Calculated properties

1. α-cristobalite SiO₂(101) at a single-silanol coverage of 4.9 groups/nm², etch step (*O)3SiCl + HF(g) → (*O)2SiClF + *OH (HF breaking the Si-O back bond), 1.63 nm² cell: r²SCAN+rVV10 length of the new Si-F bond in the product 1.59 Å, length of the new O-H bond in the product 0.96 Å